DFT (r2SCAN) run on RbCd4Bi3 (P4/mmm, #123) finished: heat of formation = -0.17 eV/atom
DFT-PBEsol run on Zr4ZnSnC2 (P-6m2, #187) finished: heat of formation = -0.73 eV/atom
DFT (r2SCAN) run on Nb3Ni2 (P63/mmc), +3.38% shear strain between [11-20] and [0001] finished: D(E) averaged from about 0.2 eV below to about 0.2 eV above EF = 1.118 states/eV per atom, total energy per atom referenced to zero strain = 4.320 meV per atom, shearing stress (τ) = 2.435 GPa
HSE06+D3 run on SnPt4S3Se7 (P3m1, #156), -2.25% biaxial strain in the (0001) plane finished: calculated band gap = 1.01 eV
DFT (LDA) run on HfO3 (R-3m) finished: D(E) averaged from about 0.4 eV below to about 0.4 eV above EF = 1.179 states/eV per atom
DFT-PBEsol run on Ni7Zn3 (C2/m), spins ferromagnetic finished: unit-cell parameter a = 12.71 Å, b = 3.584 Å, lattice parameter c = 4.968 Å, calculated density = 9.163 g cm⁻³, mean NN distance = 2.454 Å, β (conventional cell) = 103.7 °
hybrid DFT (HSE06) run on Cd3Zn3S2Se4 (P3m1, #156) finished: calculated band gap = 1.88 eV
MACE-MPA-0 (machine-learned potential) run on Ru3RhCo6 (P3m1, #156) finished: lowest Γ-point phonon frequency excluding acoustic modes (imaginary reported as negative) = 43.84 1/cm
DFT-PBEsol run on PtPdZnGa (P4mm, #99) finished: calculated band gap = 0.00 eV
DFT-PBEsol run on KCu4S3 (P4/mmm), +2% biaxial strain in the (001) plane finished: volume per atom = 17.0 Å³ per atom
OFR2 run on Y2PdGe (P2_1/m, #11) finished: D(E) averaged from about 0.2 eV below to about 0.2 eV above EF = 0.309 states/eV per atom
DFT (r2SCAN) run on wurtzite-stannite Cu2ZnGeS4 (Pmn21), -1.6% uniaxial strain along [010] finished: d_max from Cu to its first coordination shell = 2.295 Å, mean lateral strain ε_lat = 0.463 %
PBEsol+DMFT run on H8Co3P2O12 (P21/c) finished: largest paramagnetic-state d-shell local moment at long times = 2.896 Bohr magnetons, largest instantaneous d-shell magnetic moment = 2.914 Bohr magnetons
DFT (LDA) run on Li2SnGeS4 (Cm, #8), -1.5% biaxial strain in the (100) plane finished: conduction-band effective mass = 0.44 m_e
optB88-vdW run on ScHI2 (R3m, #160), +3% shear strain between [1-100] and [0001] (remark: doubtful) finished: conduction-band effective mass = 1.11 m_e
r2SCAN+D3(BJ) run on NbOBrI2 (C2/m, #12) finished: unit-cell parameter a = 14.14 Å, b = 3.849 Å, lattice parameter c = 12.21 Å, calculated density = 4.999 g cm⁻³, mean NN distance = 2.375 Å, β (conventional cell) = 117.7 °
PET-OMat-S (machine-learned potential) run on TlCuBrI (P3m1, #156) finished: lowest Γ-point phonon frequency excluding acoustic modes (imaginary reported as negative) = 18.99 1/cm
hybrid DFT (HSE06) run on Al3Se2S (C2/m, #12), C2/m order (remark: doubtful: it includes the strain energy of another functional's geometry) finished: heat of formation = -0.46 eV/atom
rMS-RPBEl run on HfZrPd12In2 (I4/mmm) finished: heat of formation = -0.71 eV/atom
DFT-PBEsol run on CaMgSi2P4 (I-4, #82) finished: calculated Eg (direct) = 1.032 eV
hybrid DFT (HSE06) run on LuZnGe (P63/mmc), on the lattice of LaZnGe finished: D(E) averaged from about 0.2 eV below to about 0.2 eV above EF = 0.373 states/eV per atom
SCAN run on Mn2CSb (P6_3/mmc, #194) (remark: doubtful: it includes the strain energy of another functional's geometry) finished: heat of formation = 0.08 eV/atom
WC run on HfCo2P2 (P-3m1, #164) finished: calculated band gap = 0.00 eV
TPSS run on V4WIr5 (P4/mmm, #123) finished: heat of formation = -0.45 eV/atom
M06-SX run on ErCuO3 (R-3c, #167) (remark: not the ground state) finished: magnetic moment = 0.61 μ_B/atom
SevenNet-0 (machine-learned potential) run on CaNi5 (P6/mmm, #191) finished: heat of formation = -0.12 eV/atom
DFT-PBEsol run on SrYAuS3 (P2_1/m, #11) finished: heat of formation = -1.61 eV/atom
SevenNet-0 (machine-learned potential) run on La2ScAlO6 (P-6m2, #187) finished: lowest Γ-point phonon frequency excluding acoustic modes (imaginary reported as negative) = 59.72 1/cm
DFT (r2SCAN) run on YCu2BiO2Se2 (Cmm2, #35), Cmm2 order finished: volume per atom = 16.8 Å³ per atom
BEEF-vdW run on Sr2ZrIrO6 (C2/m, #12) finished: D(E) averaged from about 0.2 eV below to about 0.2 eV above EF = 0.416 states/eV per atom, DOS spin polarization near EF = -63.81 %, maximum site-projected spin moment = 0.607 Bohr magnetons
rev-vdW-DF2 run on Ti5Pb3 (P6_3/mcm, #193) finished: D(E) averaged from about 0.4 eV below to about 0.4 eV above EF = 1.082 states/eV per atom
SevenNet-0 (machine-learned potential) run on ZrPtAu7 (Imm2, #44) finished: volume per atom = 18.1 Å³ per atom